Crystal	System	Theory	Remark	Result
clean C54-TiSi₂(001)	surface Ti atom (bonded to H and 7 Si, and to C of the adsorbate; level with the adsorbate-free surface's top heavy atom) beside intact adsorbed SiH3(NiPr2), adsorbed at a surface density of 0.64 × 10¹⁴ per cm²	r²SCAN+rVV10	the thin slab distorts; the surface is metastable, as it has a lower form; a bond of the surface opens	Ti-H bond distance 2.20 Å; shortest Ti-Si bond distance 2.56 Å; maximum bond distance r_max(Ti–Si) 2.87 Å; Ti(surface)-C(adsorbate) bond distance 2.67 Å
pristine titanium (0001) substrate	surface Ti atom (bonded to 2 H and 9 Ti; 0.1 Å above the adsorbate-free surface's top heavy atom) beside the adsorbed product of the step H2 → H* + H* (H2 dissociates at a bond to H), adsorbed at a surface density of 0.84 × 10¹⁴ per cm²	r²SCAN+rVV10	the product may have lower forms	Ti-H bond distance 1.97 Å; shortest Ti–Ti bond length 2.80 Å; longest Ti-Ti bond distance 2.95 Å